DFT (LDA) predicts that ordered Zr0.25Ti0.75O2 (Cm, No. 8) (biaxially strained by +0.8% in the (100) plane) has an energy relative to the unstrained structure of 1.351 meV atom⁻¹ and a mean in-plane normal stress in the tension-positive convention of 2.170 GPa.